Calculated properties

| Compound | System | Method | Remark | Ir 4f7/2 core-level binding energy relative to E<sub>F</sub> (calibrated against one experimental peak) [eV] | Ir 4f7/2 chemical shift referenced to the substrate's own Ir 4f7/2 line [eV] |
|---|---|---|---|---|---|
| bare Ir(111) | surface Ir atom (bonded to 9 Ir, and to O of the adsorbate; 0.1 Å above the adsorbate-free surface's top heavy atom; one of 3 alike) beside reacted N2O (split into N2 (on Ir) and O (on Ir)), coverage 0.98 per nm² | PBEsol ΔSCF on r²SCAN+rVV10 geometries | other products may be lower | 60.58 | -0.23 |